CuCoAl2 (P4/mmm), Cu_Al^{0}, 32-site supercell; PBE; density of states N(E) averaged over approximately E_F ± 0.4 eV 0.445 states/eV per atom